Simulation summary

With rev-vdW-DF2, we obtain for CH3C(O)O/Rh(100) a shortest bond from adsorbate O to surface Rh of 2.07 Å, a longest C-H bond length within the adsorbate of 1.10 Å, a C-C bond length within the adsorbate of 1.50 Å and a C-O bond length within the adsorbate of 1.27 Å.